Calculated properties

With r2SCAN+rVV10//rev-vdW-DF2, we obtain for COOH(ads) → CO(ads) + OH(ads) on W(110) (remark: not checked against measurements) a reaction energy (each species adsorbed separately) of -1.25 eV. With r2SCAN+rVV10, we obtain for the reaction WF6 → WF5* + F* on Mo (110), bare (in-plane cell area 1.12 nm²) (remark: not checked against measurements) a reaction energy (from the separated reactants to the adsorbed products) of -3.06 eV. Calculations on the reaction Ru(hfac)2(CO)2* → Ru(CF3C(O)CC(CF3)O)(hfac)(CO)2* + H* on Ru(0001) (hfac: hexafluoroacetylacetonate) with rev-vdW-DF2 (remark: this method puts whole depositions too far uphill) yield a reaction energy (each species adsorbed separately) of -1.00 eV. With r2SCAN+rVV10, we obtain for the reaction [C2H3O2]* + Mo(cht)(CO)3 → [C2H3O2]Mo(cht)(CO)2* + CO (Mo(cht)(CO)3 = tricarbonyl(cycloheptatriene)molybdenum) at a full inhibitor layer of acetic acid (bound by AcOH + OH* → C2H3O2* + H2O; 3.4 per nm²) on amorphous SiO2 surface with an OH density of 4.1 nm⁻² (in-plane cell area 1.45 nm²) (remark: not checked against measurements; one patch of a glass that a learned potential made; the slab has a lower form) a reaction energy (from the separated reactants to the adsorbed products) of 0.50 eV and a reaction energy (from the separated reactants to the separated products) of 0.74 eV. With rev-vdW-DF2, we obtain for C4* (star) → CCC* + C* on Rh(211) (star-C4: three bare carbon atoms around a fourth) (remark: not checked against measurements) a reaction energy (each species adsorbed separately) of -1.23 eV. Calculations on the reaction IrCl(CO)3* + Si(CH3)3* → Ir(CO)3* + SiCl(CH3)3* on Ir(111) with r2SCAN+rVV10//rev-vdW-DF2 (remark: this method puts whole depositions too far uphill) yield a reaction energy (each species adsorbed separately) of 0.73 eV.